DFT results

Compound & Symmetry & Theory & Shear modulus μ [GPa] & Young's modulus [GPa] & Poisson's ratio σ & Density [g/cm3] & Bulk modulus B [GPa] & Universal anisotropy index A^U \\
\hline
NaTbSe2 & R-3m & r²SCAN+rVV10 & 29.8 & 73.1 & 0.23 & 5.59 & 43.4 & 0.43 \\
AuInZrTe$_{3}$ & P2$_{1}$/m, monoclinic & r²SCAN+rVV10 & 13.5 & 35.9 & 0.33 & 7.60 & 34.2 & 6.5 \\
La4Bi2N2S & C2/m & r²SCAN+rVV10 & 22.3 & 57.0 & 0.28 & 6.89 & 38.5 & 2.6 \\
LaPd$_{2}$GaSi & P4/nmm, tetragonal & DFT (r2SCAN) & 34.8 & 95.3 & 0.37 & 7.89 & 119 & 1.3 \\
Y6RuAg5 & Cmmm & DFT (r2SCAN) & 28.9 & 77.1 & 0.33 & 7.04 & 77.1 & 0.13 \\
BaSr$_{4}$Fe$_{5}$O$_{15}$ & Cmmm, orthorhombic & r²SCAN+U & 100 & 249 & 0.24 & 5.76 & 161 & 0.08 \\
Mo$_{5}$RhIr$_{4}$ & P4/mmm, tetragonal & DFT (r2SCAN) & 186 & 468 & 0.26 & 15.3 & 324 & 0.71 \\
InCrTe2 & P-3m1 & r²SCAN+rVV10 & 20.3 & 52.4 & 0.29 & 6.37 & 41.7 & 0.42 \\
Pd$_{2}$AuF$_{8}$ & C2/m, monoclinic & DFT (r2SCAN) & 15.9 & 42.3 & 0.33 & 5.93 & 37.8 & 4.2 \\
Li$_{4}$Ca$_{3}$Si$_{2}$N$_{6}$ & C2/m, monoclinic & DFT (r2SCAN) & 78.1 & 188 & 0.21 & 2.87 & 106 & 0.19 \\
Ca2Au4Zn5 & Fmmm & DFT (r2SCAN) & 29.1 & 78.2 & 0.35 & 9.34 & 82.2 & 0.20 \\
Ti$_{2}$Ta$_{2}$Mo$_{3}$ & C2/m, monoclinic & DFT (r2SCAN) & 67.0 & 181 & 0.35 & 10.7 & 200 & 0.44 \\